## Rb2CdF4 in I4/mmm, (001) surface, 13.8 Å film
LDA+SOC results
ionization potential (IP): 5.9 eV

## Ba2SrCl6 in Immm, No. 71, (100)-oriented surface, film thickness 10.1 Å
HSE06 results
ionization potential (IP): 7.1 eV

## Fr2KAlCl6 in Fm-3m, (110) surface, 7.5 Å film
GAM results
ionization potential (IP): 6.2 eV

## BiInO3 in Pnma, (001) surface, 11.2 Å film
HSE06 results
ionization potential (IP): 5.7 eV

## In2Al3P5 in C2, No. 5, (100)-oriented surface, film thickness 17.8 Å
PBEsol+D3(BJ) results
ionization potential (IP): 4.6 eV

## chalcopyrite ZnSiSb2, (110)-oriented surface, film thickness 10.7 Å
r2SCAN results
ionization potential (IP): 4.9 eV

## NaSnF2Br in P21/m, No. 11, (001)-oriented surface, film thickness 7.7 Å
HSE06 results
ionization potential (IP): 6.3 eV

## BeCN2 in I-42d, No. 122, (110)-oriented surface, film thickness 8.1 Å
HSEsol results
ionization potential (IP): 7.4 eV